MgZnMnF6 (10-11) surface in P-31c, F termination above Zn and F, from the bulk band edges by r2SCAN+U => VBM depth below vacuum 6.88 eV